Simulation summary

According to PBE, C40 NbSi₂(0001) (4.4 Å thick film) has a density of states within about 0.2 eV of the Fermi level of 0.553 states/eV per atom. According to rev-vdW-DF2, Fe2P-type Pd₂Ge has a density of states within about 0.2 eV of the Fermi level of 0.209 states/eV per atom.